Neutral interstitial Co in cobalt nickel silicide CoNiSi4 (R-3m) (24 atoms/cell) was studied in LDA, where its density of states N(E) averaged over approximately EF ± 0.4 eV equals 0.221 states/eV per atom.
Within GFN1-xTB (tight binding), a neutral Sn-on-Ge antisite (site 3 of 9) in ordered Sn0.1Ge0.9 (R3m) (30 atoms/cell) is found to have a density of states N(E) averaged over approximately EF ± 0.4 eV of 0.077 states/eV per atom.
Substitutional Cl on the C site (next to 5 Ta) in ordered Ta0.75Nb0.25C (P-6m2) (site fraction 1/16) was studied in LDA, where its density of states N(E) averaged over approximately EF ± 0.4 eV equals 0.381 states/eV per atom.
Substitutional Ta on the Zr site in zirconium ditelluride (P-3m1) (11.1% Ta doping, +1.5% biaxial strain in the (0001) plane) was studied in PBE+D3(BJ), where its density of states N(E) averaged over approximately EF ± 0.4 eV equals 0.361 states/eV per atom.